rev-vdW-DF2 predicts that conversion of surface-bound cyclo[C(CH)CHCHCHCH] to cyclo[C(C)CHCHCHCH] by O adatoms, with OH* as co-product, on Rh(111) (remark: this method missed its lab check) has an Ea relative to separately adsorbed reactants of 1.36 eV.